Computed values

[r²SCAN shifted to the HSE06 gap] potassium trivanadate in P21/m: onset of direct absorption at 1 per μm = 3.62 eV, calculated onset above band gap = 0.16 eV, onset of direct absorption at 10 per μm = 3.68 eV, direct absorption at 589 nm = 0.00 per μm, efficiency of an ideal solar cell 0.5 μm thick by direct absorption = 0.8 %